First-principles data

compound & space group & theory & remark & formation energy [eV/atom] \\
\hline
ordered Hf$_{0.25}$Ti$_{0.75}$Si & Pmc2$_{1}$ & RPBE & doubtful: it includes the strain energy of another functional's geometry & -0.7 \\